Calculated properties

Q: What does r²SCAN give for an O atom (neighbours Ga at 1.92 Å (which has 4 O), Zn at 1.94 Å (4 O), Ga at 2.00 Å (4 O), Ga at 2.18 Å (5 O); 2.53 Å from the defect) at interstitial H (charge 0; as H on metal; nearest metals Zn at 1.8 Å, Zn at 2.1 Å, In at 2.6 Å, Zn at 2.8 Å and In at 3.1 Å) in amorphous InGaZnO4 quenched at 3 K/ps (remark: a learned potential made the glass; the structure isn't a minimum in HSE06; this form is never the stable one in HSE06)?
A: The isotropic ¹⁷O hyperfine coupling is -19.9 MHz, the principal ¹⁷O hyperfine value (smallest in size) is -9.9 MHz, the principal ¹⁷O hyperfine value (middle in size) is -10.0 MHz and the principal ¹⁷O hyperfine value (largest in size) is -40.0 MHz.